Computed values

Q: What does r2SCAN+rVV10 give for La6Ga11TaO28 in C2?
A: The atomic volume is 13 A^3/atom.

Q: What does DFT (r2SCAN) give for monoclinic GeSi2O6 in C2, monoclinic?
A: The atomic volume is 13 A^3/atom.